{"compound": "monoclinic (P21/c) Hf0.5Zr0.5O2 with Al on 3.12% of the cation sites, Ga on 3.12% of the cation sites and compensating vacancies on 1.56% of the O sites", "system": "stress-free, one quasi-random Hf15Zr15AlGaO63 cell", "method": "r2SCAN+rVV10", "remark": "not checked against measurements", "shortest axis of the pseudocubic unit cell [Å]": 5.111, "bpc (apc ≤ bpc ≤ cpc) [Å]": 5.161, "max(apc, bpc, cpc) [Å]": 5.291}
{"compound": "monoclinic (P21/c) HfO2 with Y on 12.5% of the cation sites and compensating vacancies on 3.12% of the O sites", "system": "clamped to the polar phase's (111) plane at +2% biaxial strain, in its own lowest orientation, one quasi-random Hf28Y4O62 cell", "method": "r²SCAN", "remark": "not checked against measurements", "shortest axis of the pseudocubic unit cell [Å]": 5.014, "bpc (apc ≤ bpc ≤ cpc) [Å]": 5.158, "max(apc, bpc, cpc) [Å]": 5.326}
{"compound": "P42/nmc-phase Hf0.5Zr0.5O2 (tetragonal)", "system": "epitaxial constraint: polar phase (101), biaxial strain -1%, orientation of lowest energy for this phase, 1 SQS, Hf16Zr16O64", "method": "LDA", "remark": "not checked against measurements", "shortest axis of the pseudocubic unit cell [Å]": 4.947, "bpc (apc ≤ bpc ≤ cpc) [Å]": 5.033, "max(apc, bpc, cpc) [Å]": 5.117}
{"compound": "Te-doped monoclinic HfO2 (P21/c) with 12.5% of cation sites substituted", "system": "fully relaxed, single Hf28Te4O64 SQS", "method": "r2SCAN+rVV10", "remark": "not checked against measurements", "shortest axis of the pseudocubic unit cell [Å]": 5.142, "bpc (apc ≤ bpc ≤ cpc) [Å]": 5.178, "max(apc, bpc, cpc) [Å]": 5.346}
{"compound": "antipolar o-ZrO2 (Pbca) with 3.12% Ca cation substitution compensated by 1.56% vacancies on the O sublattice", "system": "epitaxial constraint: polar phase (001), biaxial strain +3%, orientation of lowest energy for this phase, 1 SQS, Zr31CaO63", "method": "LDA", "remark": "not checked against measurements", "shortest axis of the pseudocubic unit cell [Å]": 4.867, "bpc (apc ≤ bpc ≤ cpc) [Å]": 5.171, "max(apc, bpc, cpc) [Å]": 5.370}
{"compound": "HfO2 (Pbcn, SG 60) with silicon at 6.25% of cation sites", "system": "epitaxial constraint: polar phase (001), biaxial strain -2%, orientation of lowest energy for this phase, 1 SQS, Hf30Si2O64", "method": "r²SCAN", "remark": "not checked against measurements", "shortest axis of the pseudocubic unit cell [Å]": 4.897, "bpc (apc ≤ bpc ≤ cpc) [Å]": 5.192, "max(apc, bpc, cpc) [Å]": 5.638}
{"compound": "tetragonal (P42/nmc) ZrO2 co-doped with Gd on 6.25% and Si on 3.12% of the cation sites, with compensating vacancies on 1.56% of the O sites", "system": "fully relaxed, single Zr29Gd2SiO63 SQS", "method": "GGA-PBEsol", "remark": "not checked against measurements", "shortest axis of the pseudocubic unit cell [Å]": 5.092, "bpc (apc ≤ bpc ≤ cpc) [Å]": 5.092, "max(apc, bpc, cpc) [Å]": 5.151}
{"compound": "antipolar orthorhombic (Pbca) ZrO2 with Ge on 6.25% of the cation sites, with the dopants filling adjacent cation planes in turn, normal to the polar phase's c axis", "system": "stress-free, Zr30Ge2O64 cell", "method": "r2SCAN+rVV10", "remark": "not checked against measurements", "shortest axis of the pseudocubic unit cell [Å]": 5.016, "bpc (apc ≤ bpc ≤ cpc) [Å]": 5.069, "max(apc, bpc, cpc) [Å]": 5.237}
{"compound": "antipolar o-HfO2 (Pbca) with 3.12% Ba cation substitution compensated by 1.56% vacancies on the O sublattice", "system": "fully relaxed, single Hf31BaO63 SQS", "method": "GGA-PBEsol", "remark": "not checked against measurements", "shortest axis of the pseudocubic unit cell [Å]": 4.996, "bpc (apc ≤ bpc ≤ cpc) [Å]": 5.079, "max(apc, bpc, cpc) [Å]": 5.242}
{"compound": "tetragonal (P42/nmc) Hf0.5Zr0.5O2 co-doped with Ga on 6.25% and Sc on 6.25% of the cation sites, with compensating vacancies on 3.12% of the O sites", "system": "fully relaxed, single Hf14Zr14Ga2Sc2O62 SQS", "method": "LDA", "remark": "not checked against measurements", "shortest axis of the pseudocubic unit cell [Å]": 5.019, "bpc (apc ≤ bpc ≤ cpc) [Å]": 5.026, "max(apc, bpc, cpc) [Å]": 5.030}
{"compound": "oxygen-deficient antipolar Pbca ZrO2 with cation fractions of 3.12% Al and 3.12% Y compensated by vacancies at 1.56% of the oxygen positions", "system": "fully relaxed, single Zr30AlYO63 SQS", "method": "r2SCAN+rVV10", "remark": "not checked against measurements", "shortest axis of the pseudocubic unit cell [Å]": 5.036, "bpc (apc ≤ bpc ≤ cpc) [Å]": 5.091, "max(apc, bpc, cpc) [Å]": 5.251}
{"compound": "aluminum and tantalum co-doped ZrO2, monoclinic P21/c polymorph, 6.25% and 6.25% of cation sites respectively", "system": "epitaxial constraint: polar phase (001), biaxial strain -2%, orientation of lowest energy for this phase, 1 SQS, Zr28Al2Ta2O64", "method": "r²SCAN", "remark": "not checked against measurements", "shortest axis of the pseudocubic unit cell [Å]": 4.930, "bpc (apc ≤ bpc ≤ cpc) [Å]": 5.189, "max(apc, bpc, cpc) [Å]": 5.369}
{"compound": "Ce-doped antipolar orthorhombic Pbca HfO2 with 6.25% of the cation sites occupied by Ce", "system": "epitaxial constraint: polar phase (001), biaxial strain +2%, orientation of lowest energy for this phase, 1 SQS, Hf30Ce2O64", "method": "r2SCAN+rVV10", "remark": "not checked against measurements", "shortest axis of the pseudocubic unit cell [Å]": 4.944, "bpc (apc ≤ bpc ≤ cpc) [Å]": 5.147, "max(apc, bpc, cpc) [Å]": 5.357}
{"compound": "t-ZrO2 (space group P42/nmc) with uncompensated vacancies on 3.12% of the O sublattice", "system": "epitaxially constrained to the polar phase's 0% biaxially strained (111) plane, in its own most stable orientation, Zr32O62 cell", "method": "LDA", "remark": "not checked against measurements", "shortest axis of the pseudocubic unit cell [Å]": 5.027, "bpc (apc ≤ bpc ≤ cpc) [Å]": 5.027, "max(apc, bpc, cpc) [Å]": 5.123}
{"compound": "tetragonal P42/nmc ZrO2 containing 12.5 Y atoms per 100 cation sites and 3.12 compensating vacancies per 100 O sites (dopants successively filling adjacent cation sheets normal to the polar phase's [010] direction)", "system": "relaxed lattice, Zr28Y4O62 simulation cell", "method": "HSE", "remark": "not checked against measurements; the tetragonal cell is distorted, and is tetragonal only on average", "shortest axis of the pseudocubic unit cell [Å]": 5.129, "bpc (apc ≤ bpc ≤ cpc) [Å]": 5.130, "max(apc, bpc, cpc) [Å]": 5.170}
{"compound": "monoclinic (P21/c) ZrO2 with Al on 6.25% of the cation sites and Ta on 6.25% of the cation sites", "system": "stress-free, one quasi-random Zr28Al2Ta2O64 cell", "method": "r2SCAN+rVV10", "remark": "not checked against measurements", "shortest axis of the pseudocubic unit cell [Å]": 5.106, "bpc (apc ≤ bpc ≤ cpc) [Å]": 5.157, "max(apc, bpc, cpc) [Å]": 5.311}